Calculated properties

crystal & system & theory & remark & result \\
\hline
clean Si(001)-2×1 & reaction SiHCl(g) → SiHCl* (addition to dangling bonds; the Si atom bridges the two sites) at the two atoms of one dimer (bare Ge and bare Ge), 2.36 nm² cell & r²SCAN+rVV10 & - & interatomic distance of the shorter of the two new Si-Ge bonds after the reaction 2.34 angstrom; newly formed Si-Ge bond length in the product (longer of two) 2.35 angstrom \\
2×1-reconstructed Ge(001), otherwise H-terminated & reaction SiHCl3(g) → SiCl3* + H* (dissociative adsorption) at the two atoms of one dimer (bare Ge and bare Ge), 2.56 nm² surface cell & r²SCAN+rVV10 & - & Si–Ge distance for the bond formed in the reaction, in the product 2.37 angstrom; H–Ge distance for the bond formed in the reaction, in the product 1.54 angstrom \\
Si0.75Ge0.25 (001) 2x1, clean, fully strained to Si, in-plane strain −1.0% & reaction SiH4(g) → SiH3* + H* (dissociative adsorption) at the two atoms of one dimer (bare Ge and bare Ge), 2.36 nm² surface cell & r²SCAN+rVV10 & one random arrangement of the alloy & Si–Ge distance for the bond formed in the reaction, in the product 2.37 angstrom; H–Ge distance for the bond formed in the reaction, in the product 1.54 angstrom \\